Simulation summary

At the ωB97X-D3(BJ) level, the transition state of the gas-phase protolysis Hf(N(CH3)2)3Cp + N2H4 → Hf(N(CH3)2)3(NH2NH) + CpH (singlet path) shows a r(Hf–C) for the bond being broken of 2.99 angstrom, a bond order (Mayer) of the Hf–C bond undergoing cleavage of 0.40, a r(H–N) for the bond being broken of 1.42 angstrom, a bond order (Mayer) of the H–N bond undergoing cleavage of 0.33, a r(Hf–N) for the bond being formed of 2.18 angstrom and a MBO(Hf···N) for the bond being formed of 0.94.